- orthorhombic Ag3Sn (Imm2), (100) face, 6.3 Å thick layer: DFT (LDA) density of states within about 0.2 eV of the Fermi energy 0.290 states/eV per atom